Simulation summary

Compound	Symmetry	Functional	Remark	Result
AgBi2RuO6	#146	r2SCAN	-	shear modulus 14.6 GPa; Young's modulus 41.6 GPa; Poisson ratio 0.42; density 8.57 g/cm³; hydrostatic bulk modulus 69.9 GPa; universal anisotropy index 8.0
MnPt2O6	#162	r2SCAN	-	field gradient Vzz (Mn) 0.74 ×10²¹ V/m²; field gradient's asymmetry (Mn) 0.01; quadrupole coupling size (Mn) 5.93 MHz; highest NQR line (Mn) 1.78 MHz; field gradient Vzz (O) -15.5 ×10²¹ V/m²; field gradient's asymmetry (O) 0.17
Ca2Au7Zn	#115	r2SCAN	-	interband ε2 (3 eV) 7.5; interband ε2 (5 eV) 5.4
BaMg2Tl2	#139	r2SCAN	-	energy of formation -0.35 eV/atom
Ba4AuS3	#47	r2SCAN+rVV10	-	volume 33.5 Å³/atom
Mn2TiGa	#123	r2SCAN	-	absorption of a small sphere in water (400 to 700 nm) 15 μm²/μm³; absorption of a small sphere in water (700 to 1350 nm) 4.5 μm²/μm³
C10H10F2S2	#2	HSE06	-	computed band gap 4.21 eV
Sc5Rh4Sn	#123	r2SCAN	metallic, and in good metals electrons carry most of the heat	bulk over shear modulus 2.32; longitudinal sound speed 5.20 km/s; transverse sound speed 2.72 km/s; mean sound speed 3.04 km/s; Debye temperature 347 K; minimum lattice thermal conductivity 0.87 W/(m K)